Calculated properties

| crystal | symmetry | theory | bulk modulus [GPa] |
|---|---|---|---|
| RuPdGe2 | No. 4 | MACE-MPA-0 (machine-learned potential) | 124 |
| WMoP2Cl2 | P-6m2 | PBE+D3(BJ) | 68 |
| In5AlN6 | P31m | PET-OMat-S (machine-learned potential) | 131 |
| Mg5ZnSe6 | No. 146 | SevenNet-l3i5 (machine-learned potential) | 46 |